Simulation summary

HSE06 gives an O vacancy with added F near the interface of SiO2 on the polar faces of 4H-SiC (0.7 Å into the amorphous SiO2 from interface 2, the C face, (000-1), of 4H-SiC against SiO2) (remark: one site in one model; its depth differs with its charge) a total spin moment in charge state -1 of 0.00 μB, a shortest bond length of the F atom, to Si, charge state -1 of 1.571 Å and an IAO partial charge on F (charge state -1) of -0.54 e.